Simulation summary

Formula & Symmetry & Theory & Heat of formation [eV atom⁻¹] \\
\hline
Hf$_{2}$N$_{3}$Sc & P6$_{3}$mc, no. 186 & DFT (r2SCAN) & -2.0 \\